Simulation summary

In3Se4 (space group R-3m) | r2SCAN+rVV10 | cell volume per atom 25.2 Å³/atom
AgGaS3Zn (space group Cm) | r2SCAN | cell volume per atom 20.9 Å³/atom
IrMnO4 (space group Cmmm) | r2SCAN | E_form -1.44 eV/atom
Ca6HfS8 (space group Fm-3m), temperature: 300 | PBEsol | largest eigenvalue of the κl tensor at 300 K (Peierls–Boltzmann equation, DFT-PBEsol) 5.58 W/mK | average lattice thermal conductivity of the isotopically pure crystal at 300 K (BTE, PBEsol) 5.68 W/mK | relative contribution of four-phonon processes to the scattering of heat-carrying modes at 300 K, from the Boltzmann transport equation with the PBEsol functional 7.0 % | MFP above which phonons contribute half of κL at 300 K from the Boltzmann transport equation with PBEsol 19.5 nm | lattice thermal conductivity along the a axis at 300 K from the Boltzmann transport equation with the PBEsol functional 5.58 W/mK | lattice thermal conductivity along the b axis at 300 K from the Boltzmann transport equation with PBEsol 5.58 W/mK
As4Ga4HgS (space group R3m) | r2SCAN | E_form -0.42 eV/atom
BePt4Zn3 (space group P4/mmm) | r2SCAN | intermediate-to-maximum principal plasma frequency ratio 0.92 | solar absorptance αs (flat surface) 34 % | T_vis (daylight, 200 nm thick film) 0.00 % | Q_LSP (−ε′/ε″) at 555 nm 0.32 | 555 nm reflectivity 58 % | variation of reflectance R with polarisation at 555 nm 24 points
(111)-oriented NdNiSi2 surface (space group Cmcm), no spin | r2SCAN | surface energy γ 1.48 J m⁻²
MgS2Zn (space group Pna21), temperature: 300 | Boltzmann equation in the hybrid HSE06 | mean phonon thermal conductivity at 300 K from Boltzmann transport with the HSE06 hybrid functional 12.61 W/mK | lattice thermal conductivity along the least conductive direction at 300 K (BTE, HSE06) 11.76 W/mK | HSE06 Boltzmann-transport lattice thermal conductivity anisotropy (highest/lowest direction) at 300 K 1.16 | HSE06 mean relative line width of the phonon modes at 300 K from the Peierls-Boltzmann equation 1.00 % | off-diagonal share of the lattice thermal conductivity at 300 K in an HSE06 BTE calculation 1.00 %
Ga5Nd3O14Si (space group P3) | r2SCAN | bulk elastic modulus 113 GPa
HgLi2SiTe4 (space group I-42m) | strained cells' stresses (r2SCAN+rVV10) | longitudinal elastic modulus (AMSET input) 47 GPa
C5Ga4Nb2 (space group R-3m) | r2SCAN | modulus of elasticity in shear 128 GPa | Young modulus 312 GPa
GeLiSbSe3 (space group P3m1) | r2SCAN+rVV10 | bulk elastic modulus 45 GPa